DFT results

Calculations on a H-on-C substitution (HC) (site 1 of 3) in monoclinic Hf3Zr2C3N2 in Cm (sublattice concentration 1/9) with HSE06 (remark: doubtful) yield a ΔE_sub of 1.8 eV.

Calculations on Cd substituting for Ti in TiRuO3 in P21/m (1 in 8) with r2SCAN (remark: doubtful: a label or description may not fit the structure that was computed) yield a mean dopant-site bond length (CN = 7) of 2.592 angstrom.

With LDA, we obtain for the (001) facet of orthorhombic Cs2IrOCl5 in Cmcm (17.3 Å thin film) a largest local spin magnetic moment μ_spin of 0.944 μB.

With PBEsol, we obtain for a neutral Ta-site vacancy (VTa) (site 2 of 3) in triclinic Ta3WMo8 in P1 (vs. pure elements, 24 atoms/cell) a formation energy of 4.3 eV.